DFT results

ZrO$_2$:Ca (Pca2₁, 3.12% cation-site substitution, 1.56% of O sites vacant for charge balance), (111) film at +2% biaxial strain, one quasi-random Zr31CaO63 cell, lowest unconstrained path found for polarization reversal in 32 formula units by DFT (LDA) (remark: not checked against measurements) => polarization reversal barrier 9.2 meV per formula unit
polar orthorhombic (Pca21) ZrO2 with Ge on 6.25% of the cation sites and uncompensated vacancies on 1.56% of the O sites, stress-free, one quasi-random Zr30Ge2O63 cell, uniform polarization reversal through the tetragonal structure by r2SCAN+rVV10 (remark: not checked against measurements) => polarization reversal barrier 22.5 meV per formula unit, ΔE(reversed − initial), same dopant site occupancy 20.7 meV per formula unit, P$_{sp}$ (half the switching charge along c) 41.2 μC/cm²